DFT results

| Formula | Space group | Case | Functional | Remark | Result |
|---|---|---|---|---|---|
| Al<sub>3</sub>Ti | I4/mmm, #139 | Ar<sub>i</sub> diffusion, at rest Ar takes a site of Al and pushes that atom out, at the highest saddle for diffusion in three dimensions, Ar next to 3 Al and 2 Ti, host Al displaced off the lattice sites | r2SCAN meta-GGA | - | partial charge on argon from Bader analysis -0.64 e; Ar Bader volume 15.7 Å^3 |
| glassy Ga<sub>2</sub>O<sub>3</sub> | - | one Ar atom, at one cell's lowest site, centred 2.38 Å from the nearest atom of the undisturbed glass, closest contact Ar to O 2.64 Å, at rest | r2SCAN+rVV10 | a learned potential made the glass | atoms-in-molecules (AIM) charge on argon -0.02 e; Δr<sub>max</sub> of the host atoms 0.45 Å; E<sub>strain</sub> (glass) 0.28 eV |